Computed values

Q: What does r²SCAN+rVV10 give for Rb2TeSe3 (P213)?
A: The net magnetic moment is 0.00 μB per atom.

Q: What does r2SCAN give for Ta2Bi2N (P-3m1)?
A: The net magnetic moment is 0.00 μB per atom.

Task: estimate the LDA result for Ra7Ba25O32 (Pm-3m).
Answer: net magnetic moment 0.00 μB per atom

Task: estimate the r2SCAN result for η-Ti3Cr3O.
Answer: net magnetic moment 0.00 μB per atom

Q: What does PBEsol give for Ti8Pt8Si7Sb (F-43m)?
A: The net magnetic moment is 0.00 μB per atom.

Q: What does r2SCAN give for HfTiNbSnB5 (P-6m2)?
A: The net magnetic moment is 0.00 μB per atom.

Q: What does r2SCAN give for Tm2RuAl (P4/mmm) (remark: 4f moments left out)?
A: The net magnetic moment is 0.00 μB per atom.

Q: What does r²SCANh give for Li2BeSi2Te2Se4 (Fdd2)?
A: The net magnetic moment is 0.00 μB per atom.